First-principles data

Tl2SrO4 (space group Pnma) | HSE06 | formation energy from the elements -1.27 eV/atom
Rb2VOCl4 (space group P4mm) | r2SCAN+U | formation energy from the elements -2.05 eV/atom
ordered Ba0.5Ca0.5TcO3 (space group P-62c) | r²SCAN | formation energy from the elements -2.31 eV/atom
LiLu2SbO6 (space group P21/c) | HSE06 | formation energy from the elements -2.69 eV/atom
Fe3AlO6 (space group Pc) | r²SCAN | formation energy from the elements -2.05 eV/atom
CaSiF6 (space group R-3), ISPIN = 1 | r²SCAN | formation energy from the elements -3.77 eV/atom; vs measured: CaSiF6 (tetragonal): formation enthalpy = -2824 kJ/mol (298.15 K)
BeSiO3 (space group Cc) | r²SCAN | formation energy from the elements -2.90 eV/atom
BaBe2P2 (space group P-3m1) | PBE | formation energy from the elements -0.61 eV/atom
SrAc2SeF6 (space group P-3m1) | r2SCANh | formation energy from the elements -4.18 eV/atom
CaRhAs (space group I41md) | r²SCAN | formation energy from the elements -0.98 eV/atom
Fe4CoNiAs6 (space group P21/m) | r²SCAN | formation energy from the elements -0.13 eV/atom
AuBS2 (space group Ibam) | HSEsol | formation energy from the elements -0.31 eV/atom